Simulation summary

r2SCAN meta-GGA run on CdPdPt [C2/m] finished: density = 14.04 g/cm³, mean distance to the nearest neighbour = 2.761 Å, lattice constant a = 8.639 Å, lattice constant b = 4.182 Å, lattice constant c = 5.574 Å, β of the conventional cell = 103.6 °
r2SCAN meta-GGA run on AgCs2Se4Ta [Fddd], +1% uniaxial strain along [010] finished: energy relative to the unstrained cell = 0.176 meV/atom, uniaxial stress, positive in tension = 0.156 GPa
GGA-PBEsol run on Cl2HK3 [P-3m1], +1.5% uniaxial strain along [11-20], other dimensions held finished: theoretical smallest direct gap = 4.080 eV
MACE-MPA-0 (machine-learned potential) run on Ca3Nb2O8 [C2/m] finished: shear modulus (Hill average) = 37.78 GPa, Young's modulus (Hill average) = 97.69 GPa, Poisson's ratio (Hill average) = 0.293, longitudinal speed of sound in a polycrystal = 6.013 km/s, transverse speed of sound in a polycrystal = 3.254 km/s, elastic Debye temperature = 433.2 K